First-principles data

formula; symmetry; case; theory; remark; result
AgI3; R-3m; -; HSE06; -; calculated Eg (direct) 1.130 eV
CrGaB2O6; R-3; under uniaxial strain of +2.25% in the [0001] direction; AK13; doubtful; hole effective mass (harmonic mean over directions) 3.508 mₑ
Cd2HgZnS4; Cm; -; r2SCAN; -; average volume per atom 24.0 Å³/atom
Mg3Rh4Ga; P4/mmm; -; r2SCAN; doubtful; density of states within about 0.2 eV of the Fermi energy 0.385 states/eV per atom